Task: estimate the DFT (LDA) result for YNiAl4 (Cmcm).
Answer: mass density 4.31 g/cm3 and total DOS at the Fermi energy 0.35 per eV per atom